Simulation summary

Q: What does PBE give for the (010) PdNiGe2 surface (space group No. 11) (5.2-Å-thick slab) (remark: doubtful)?
A: The N(E) within ~0.2 eV of E_F is 0.406 states/eV per atom.

Q: What does PBEsol give for NiTi2 (space group No. 225)?
A: The N(E) within ~0.2 eV of E_F is 1.792 states/eV per atom.

Q: What does r2SCAN give for the (001) FeB4 surface (space group No. 58) (7.5-Å-thick slab) (remark: doubtful)?
A: The N(E) within ~0.2 eV of E_F is 0.423 states/eV per atom.

Task: estimate the revPBE result for the (100) orthorhombic NiGe surface (8.1-Å-thick slab).
Answer: N(E) within ~0.2 eV of E_F 0.568 states/eV per atom